We ran r²SCAN+rVV10 on the band of the bend of OH bonded to Hf and Si (one mode per cell) at the reacting site after the step O-HfCl3* + O → O-HfOCl2* + Cl (earlier: HfCl4 binds at O-H and loses Cl as HCl) on Q³ α-cristobalite SiO2(101) surface (4.9 SiOH nm⁻²) (slab model with a cell area of 1.6 nm²) (remark: the product may have lower forms) and found that its contribution of the assigned motion to the band is 78 %.

We ran r²SCAN+rVV10 on the band of the symmetric Si-C stretch of CH3 bonded to Si (mixed with the Si-N stretch of N bonded to two C and Si; one mode per cell) at the reacting site after the step N-H* + SiMe2(NMe2)2 → N-SiMe2(NMe2)* + HNMe2 on β-Si3N4(0001) with 6.0 NH2 and 6.0 NH per nm² (1.5 nm² cell) (remark: the product may have lower forms) and found that its contribution of the assigned motion to the band is 30 %.